Calculated properties

Q: What does r²SCAN+rVV10 give for the band of the Hf-O stretch of OH bonded to Hf (mixed with the bend of OH bonded to Hf; one mode per cell) at the reacting site before the step O-HfCl(OH)2* + H2O → O-Hf(OH)3* + HCl (earlier: HfCl4 binds at O-H and loses Cl as HCl, then H2O replaces the grafted group's Cl with OH, releasing HCl (twice)) on hydroxylated (101) face of α-cristobalite SiO2 with 4.9 OH nm⁻² present as single silanols (slab model with a cell area of 1.6 nm²) (remark: not checked against measurements)?
A: The IR intensity per cell from the dynamic dipole normal to the surface is 3.7 km/mol.

Task: estimate the rev-vdW-DF2 result for the band of the antisymmetric C-H stretch of CH3 bonded to N (the 2nd highest in wavenumber of 3 such; one mode per cell) at the reacting site after the step O-H* + Hf(NEtMe)4 → O-Hf(NEtMe)3* + HNEtMe on Ge(100)-(2×1):H,OH (one of each per dimer, OH at the same end of every dimer in a row) (slab model with a cell area of 1.3 nm²) (remark: not checked against measurements; the product may have lower forms).
Answer: IR intensity per cell from the dynamic dipole normal to the surface 0.0 km/mol

Q: What does rev-vdW-DF2 give for the band of the bend of SiH bonded to Ge and two Si (2 modes per cell) at the reacting site after the step GeH4(g) → GeH3* + H* (at two bonded surface atoms (bare Ge and bare Ge)) on otherwise H-saturated Si(110) surface (slab model with a cell area of 1.3 nm²) (remark: not checked against measurements; the product may have lower forms)?
A: The IR intensity per cell from the dynamic dipole normal to the surface is 1.4 km/mol.

Q: What does GGA-PBEsol give for the band of the antisymmetric C-H stretch of CH3 bonded to N (the 3rd highest in wavenumber of 3 such; 2 modes per cell) at the reacting site after the step SiMe2(NMe2)2 → SiMe2(NMe2)* + NMe2* on bare monoclinic HfO2(-111) (1.3 nm² cell) (remark: not checked against measurements; the product may have lower forms)?
A: The IR intensity per cell from the dynamic dipole normal to the surface is 8.9 km/mol.

Task: estimate the r²SCAN+rVV10 result for the band of the symmetric Cu-O stretch of O bonded to two Cu and Mo (one mode per cell) at the reacting site after the step MoO2Cl2 → MoO2Cl* + Cl* on adsorbate-free Cu(110) (slab model with a cell area of 1.1 nm²) (remark: not checked against measurements; the product may have lower forms).
Answer: IR intensity per cell from the dynamic dipole normal to the surface 2.3 km/mol

Task: estimate the GGA-PBEsol result for the band of the O-H stretch of weakly hydrogen-bonded OH bonded to two Zn (one mode per cell) at the reacting site after the step O-H* + HfCl4 → O-HfCl3* + HCl on amorphous InGaZnO4 slab bearing 6.9 OH per square nanometer of surface (slab model with a cell area of 1.2 nm²) (remark: not checked against measurements; one small patch, and a learned potential made the glass; the product may have lower forms; rough, from few k-points).
Answer: per-cell infrared absorption intensity summed over x and y in the surface plane 260 km/mol

Task: estimate the GGA-PBEsol result for the band of the bend of OH bonded to two Al (the 3rd highest in wavenumber of 3 such; 2 modes per cell) at the reacting site before the step Ru(dmbd)(CO)3 → Ru(dmbd)(CO)2* + CO (dmbd = 2,3-dimethylbutadiene) on (0001)-oriented α-Al2O3 with a hydroxylated surface (15.3 bridging OH sites/nm²) (slab model with a cell area of 1.4 nm²) (remark: not checked against measurements; less sure, as it couples to atoms that were held).
Answer: IR intensity per cell from the dynamic dipole normal to the surface 10 km/mol

Task: estimate the rev-vdW-DF2 result for the band of the antisymmetric W-F stretch of F bonded to Mo and W (2 modes per cell) at the reacting site after the step WF6 → WF5* + F* on bare Mo(110) (1.1 nm² cell) (remark: not checked against measurements; the product may have lower forms).
Answer: IR intensity per cell from the dynamic dipole normal to the surface 0.2 km/mol

Task: estimate the GGA-PBEsol result for the band of the bend of CH bonded to two C and Ir (mixed with the C-C stretch of CH bonded to two C and Ir; the 4th highest in wavenumber of 5 such; 4 modes per cell) at the reacting site after the step RuCp2 → Ru(C5H5)* + C5H5* on adsorbate-free Ir(111) (slab model with a cell area of 1.0 nm²) (remark: not checked against measurements; the product may have lower forms).
Answer: IR intensity per cell from the dynamic dipole normal to the surface 0.1 km/mol

Task: estimate the rev-vdW-DF2 result for the band of the C-H stretch of CH bonded to two C and O (one mode per cell) at the reacting site after the step AlMe2(OiPr) → AlMe(OiPr)* + Me* on bare Ru(0001) (1.0 nm² cell) (remark: not checked against measurements; the product may have lower forms).
Answer: IR intensity per cell from the dynamic dipole normal to the surface 3.5 km/mol

Q: What does GGA-PBEsol give for the band of the bend of OH bonded to three La (the 3rd highest in wavenumber of 4 such; 2 modes per cell) at the reacting site before the step O-H* + HfCl4 → O-HfCl3* + HCl on hydroxylated hexagonal La2O3(0001), with 10.0 OH per nm² (1.2 nm² cell) (remark: not checked against measurements; one of several forms of this termination)?
A: The IR intensity per cell from the dynamic dipole normal to the surface is 3.7 km/mol.

Task: estimate the rev-vdW-DF2 result for the band of the Mo-Cl stretch of Cl bonded to Mo (one mode per cell) at the reacting site after the step N-H* + MoO2Cl2 → N-MoO2Cl* + HCl on NH2/H-terminated AlN(10-10) (one NH2 on each surface Al, one H on each surface N) (slab model with a cell area of 0.9 nm²) (remark: not checked against measurements; the product may have lower forms; less sure, as it couples to atoms that were held).
Answer: IR intensity per cell from the dynamic dipole normal to the surface 8.6 km/mol